Simulation summary

formula	space group	system	method	result
CdZnGeO₄	Cmcm, orthorhombic	point defect v(O)[0] (4-fold site), 28 atoms/cell	HSE	calculated largest Eg near the Fermi energy 2.245 eV; calculated highest occupied to lowest unoccupied eigenvalue gap 2.245 eV
Ti₂Ta₂AlC₃	P3m1, trigonal	-	WC+SOC	electronic DOS in a window of about ±0.4 eV centered on the Fermi energy 0.290 states/eV per atom
Sc₄InGaN₂	P6̄m2, hexagonal	(112̄0) surface, film 6.4 angstroms in thickness	r²SCAN	average nearest-neighbor distance ⟨dNN⟩ 2.282 Å; height difference between the highest and lowest nuclei in the film 4.785 Å; shortest nearest-neighbor distance 2.050 Å
InGa₂P₃	R3, rhombohedral	point defect In(Ga)[0] (site 1 of 2), 24 atoms/cell	DD-RSH-CAM	calculated largest Eg near the Fermi energy 1.724 eV; calculated highest occupied to lowest unoccupied eigenvalue gap 1.724 eV